Q: What does r²SCAN give for Mo2In8Ga (space group P4/mmm)?
A: The energy of formation is 0.03 eV/atom.

Q: What does r²SCAN give for AuZnCuSiTe<sub>4</sub> (space group I-4)?
A: The energy of formation is -0.18 eV/atom.

Task: estimate the r2SCAN, for the best-conducting or the mean polarisation result for ReVFeSr<sub>3</sub>O<sub>9</sub> (space group P4mm) (wavelength: 555, thickness: 200).
Answer: energy of the lowest plasmon for the best-conducting or the mean polarisation 0.63 eV

Q: What does r²SCAN give for a (1 1 0)-oriented Au<sub>2</sub>S surface (space group Pn-3m) (remark: may be polar)?
A: The surface energy is 0.83 J/m2.

Task: estimate the r2SCANh, of the electrons alone, at long wavelengths result for chalcopyrite BeSiAs<sub>2</sub>.
Answer: birefringence 0.016 and refractive index 3.025

Q: What does r2SCAN+rVV10 give for InSb10Te (space group P3m1)?
A: The net moment is 0.00 μB/atom.

Task: estimate the r²SCAN result for HgBiBa<sub>2</sub>O<sub>6</sub> (space group Fm-3m).
Answer: net moment 0.00 μB/atom

Task: estimate the HSE result for GaCdAsS (space group R3m).
Answer: volume 24.1 Å³/atom

Task: estimate the r2SCAN, for one domain at 0 K result for CaLiPO<sub>4</sub> (space group P6<sub>3</sub>).
Answer: size of the longitudinal piezoelectric coefficient d along c 1.1 pC/N

Q: What does r2SCAN+rVV10 give for PdBa<sub>3</sub>O<sub>4</sub> (space group I4/mmm)?
A: The density is 6.78 g/cm³, the energy above competing phases is 77 meV/atom and the cohesive energy is 5.14 eV/atom.

Q: What does r²SCAN give for Ac<sub>2</sub>Ge<sub>2</sub>O<sub>7</sub> (space group P2<sub>1</sub>/c)?
A: The shear modulus is 35 GPa and the Young's modulus is 91 GPa.

Q: What does r2SCAN0 give for K<sub>2</sub>GeO<sub>3</sub> (space group Cmc2<sub>1</sub>)?
A: The theoretical band gap is 6.06 eV.

Task: estimate the r²SCAN result for a (1 0 0)-oriented AlGaTl<sub>2</sub>Te<sub>4</sub> surface (space group I-42m).
Answer: surface energy 0.18 J/m2

Q: What does r²SCAN give for SnGe<sub>2</sub>O<sub>6</sub> (space group P4<sub>2</sub>/mnm)?
A: The shear modulus is 126 GPa and the Young's modulus is 320 GPa.

Task: estimate the a fit to the RPA's screening (on r2SCAN's bands) result for Ga<sub>2</sub>CaSi<sub>2</sub>As<sub>2</sub> (space group R-3m).
Answer: inverse range of the screening 1.21 Å⁻¹

Q: What does r²SCAN give for YZr2N3 (space group P-3m1)?
A: The shear modulus is 158 GPa and the Young's modulus is 385 GPa.